Calculated properties

We ran OFR2 on the (100) surface of SrTiO3 (space group P21/m) (21.5 Å film) (remark: doubtful: it includes the strain energy of another functional's geometry) and found that its surface energy is 0.9 J m⁻².